Q: What does PET-OMat-S (machine-learned potential) give for a two-dimensional (2D) nanosheet of NbSSe (biaxially strained in plane by +2%) (remark: without LO-TO splitting)?
A: The top zone-centre optical mode is 333 cm^-1.

Task: estimate the PET-OMat-S (machine-learned potential) result for Ag2Mg3Se4 in P-43m (remark: without LO-TO splitting).
Answer: top zone-centre optical mode 268 cm^-1